Computed values

At the r2SCAN level, AuCu₂S₄Sb (I-42m) (remark: has imaginary modes; may be too low, without LO-TO splitting) shows a highest phonon frequency of 330 cm-1. According to r2SCAN, Al₂Ga₂GeO₈ (C2/m) has an electron Frohlich coupling of 1.46, an electron polaron binding of 129 meV, an electron polaron mass of 0.48 m_e, a hole Frohlich coupling of 5.25, a hole polaron binding of 492 meV and a mean longitudinal polar phonon of 86 meV. According to r2SCAN+U, NbO₄V (P2₁/c) has a rms displacement at 298 K (O, a) of 0.071 Å, a rms displacement at 298 K (O, b) of 0.072 Å and a rms displacement at 298 K (O, c) of 0.071 Å. According to HSE06+SOC, hole transport in Cu₂GaInTe₄ (I-4) has a Seebeck coefficient at 600 K (doping 1e+18 per cm³) of 530 μV/K, a Seebeck coefficient at 600 K (doping 1e+19 per cm³) of 334 μV/K, a Seebeck coefficient at 600 K (doping 1e+20 per cm³) of 158 μV/K and a Seebeck coefficient at 600 K (doping 1e+21 per cm³) of 57 μV/K. At the r2SCAN+U level, V2O(PO4) (I41/amd) (remark: In frozen waves, with the same functional and other k-points, the mode nearest to the one at 139i cm⁻¹ lies at 50i, so that frequency is doubtful; In frozen waves, with the same functional and other k-points, the mode nearest to the one at 231 cm⁻¹ lies at 216, so that frequency is doubtful) shows a percent change of axes for 1 percent of volume (a) of 0.24 and a percent change of axes for 1 percent of volume (c) of 0.51. At the HSE06+SOC level, hole transport in pyrochlore Ca₂O₇Sb₂ shows a Seebeck coefficient at 900 K (doping 1e+18 per cm³) of 822 μV/K, a Seebeck coefficient at 900 K (doping 1e+19 per cm³) of 639 μV/K, a Seebeck coefficient at 900 K (doping 1e+20 per cm³) of 441 μV/K and a Seebeck coefficient at 900 K (doping 1e+21 per cm³) of 241 μV/K. According to r2SCAN, La4RuRh2 (C2/m) has a resistivity rise at 300 K of 0.34 % per K, a resistivity at 77 K of 15 μΩ cm, a resistivity of 8nm wire along best of three axes at 300 K of 66 μΩ cm, a current weighted mean free path at 300 K of 4.5 nm, a Drude lifetime at 300 K of 9.9 fs and an electronic thermal conductivity by Wiedemann Franz at 300 K of 10 W/(m K). At the HSE06+SOC level, conduction electrons in NPSr₃ (Pm-3m) shows a highest power factor over relaxation time (with a coefficient of at least 100 microvolt per K, 900 K) of 31 ×10¹⁰ W/(m K² s). At the r2SCAN level, triclinic As₃Ca₅FO₁₂ apatite shows a strongest infrared line of 803 cm-1, a strongest infrared line's intensity of 1061 km/mol, a total infrared intensity of 10714 km/mol and a highest polar longitudinal frequency of 903 cm-1. At the r2SCAN level, Be₂MgS₃ (Cc) shows a strongest infrared line of 493 cm-1, a strongest infrared line's intensity of 714 km/mol, a total infrared intensity of 3364 km/mol and a highest polar longitudinal frequency of 621 cm-1. According to r2SCAN+rVV10 and r2SCAN, As₃Mg₂Sr₂ (C2/m) has a mean longitudinal polar phonon of 25 meV. According to r2SCAN, spinel CdEr₂S₄ (at 600 K) has a lattice thermal conductivity of 3.0 W/(m K), an isotopically pure lattice thermal conductivity of 3.0 W/(m K), a lattice thermal conductivity in 100 nm grains of 1.7 W/(m K), a lattice thermal diffusivity of 1.8 mm²/s, an isochoric heat capacity of 1.64 MJ/(m³ K) and a heat capacity weighted anharmonic linewidth percent of frequency of 3.8. At the r2SCAN+SOC level, chalcopyrite As₂MgSn (remark: The undoped crystal's own electrons and holes change the coefficient by 10 μV/K or more up to 10¹⁸ per cm³ at 900 K, and the second set's often at heavier doping and lower temperature too. Those values hang on the gap, and on giving electrons and holes the same relaxation time. r2SCAN usually makes a gap too narrow. HSE06 gives these bands a gap of 1.25 eV) shows a undoped conductivity over relaxation time (a, 600 K) of 0.00025 ×10¹⁸ per Ω m s, a undoped conductivity over relaxation time (a, 900 K) of 0.011 ×10¹⁸ per Ω m s, a undoped conductivity over relaxation time (c, 600 K) of 0.00026 ×10¹⁸ per Ω m s and a undoped conductivity over relaxation time (c, 900 K) of 0.012 ×10¹⁸ per Ω m s. At the r2SCAN level, B₂Ba₂MgO₆ (R-3m) shows a formation energy of -3.02 eV per atom. At the r2SCAN+SOC level, conduction electrons in Li₂S₃Sn (C2/c) shows a highest power factor over relaxation time (300 K) of 9.1 ×10¹⁰ W/(m K² s), a highest power factor over relaxation time (600 K) of 19 ×10¹⁰ W/(m K² s) and a highest power factor over relaxation time (900 K) of 24 ×10¹⁰ W/(m K² s). According to HSE06+SOC, Cu₂S₄SnZn (I-42m) has a undoped Seebeck coefficient with scattering by density of states (600 K) of -958 μV/K and a undoped Seebeck coefficient with scattering by density of states (900 K) of -631 μV/K. At the r2SCAN level, Ag₂GeHgS₄ (Pc) shows a highest phonon frequency of 392 cm-1, a highest longitudinal phonon frequency at gamma of 392 cm-1, a mean phonon frequency of 172 cm-1, a Debye temperature of the mean phonon frequency of 331 K, a widest phonon gap of 67 cm-1 and a zero point energy of 32.1 meV/atom. At the r2SCAN level, EuO₄Sb (P2₁/c) shows a mean on site force constant (Eu) of 214 N/m, a mean on site force constant (Sb) of 546 N/m and a mean on site force constant (O) of 212 N/m. At the r2SCAN+rVV10 level, SSi (Cmc2₁) (at 600 K) shows a lattice thermal conductivity (a) of 9.1 W/(m K), a lattice thermal conductivity (b) of 0.64 W/(m K) and a lattice thermal conductivity (c) of 7.0 W/(m K). At the r2SCAN level, BO₉Pr₃W (P6₃) (at 600 K) shows a lattice thermal conductivity (a) of 1.5 W/(m K), a lattice thermal conductivity (b) of 1.5 W/(m K) and a lattice thermal conductivity (c) of 1.5 W/(m K). According to r2SCAN, Ca₂O₅W (C2) has a volume of 15.0 Å³ per atom. According to r2SCAN+SOC, holes in Sr2LaTa3O11 (Immm) has a Seebeck coefficient at 300 K (doping 1e+18 per cm³) of 641 μV/K, a Seebeck coefficient at 300 K (doping 1e+19 per cm³) of 443 μV/K, a Seebeck coefficient at 300 K (doping 1e+20 per cm³) of 250 μV/K and a Seebeck coefficient at 300 K (doping 1e+21 per cm³) of 88 μV/K. At the r2SCAN level, NaZnPO4 (P21/c) (remark: without LO-TO splitting) shows a highest zone-center phonon of 1151 cm⁻¹. According to r2SCAN+SOC, Ag₂AsPSe₄ (P1) has a undoped Seebeck coefficient (best conducting, 900 K) of -124 μV/K, a undoped Seebeck coefficient (second, 900 K) of -376 μV/K and a undoped Seebeck coefficient (third, 900 K) of -137 μV/K.